Calculated properties

Within r²SCAN+rVV10, a Cl atom (in Cl3Mo; bonded to Mo) of the adsorbed product of the step MoCl4* → MoCl3* + Cl* (earlier: MoCl5 dissociates at its bond to Cl) on bare (111)-oriented iridium surface (coverage 0.98 per nm²) (remark: the product may have lower forms) is found to have a bond length Cl-Mo of 2.34 Å and a height above the adsorbate-free surface's top heavy atom of 4.4 Å.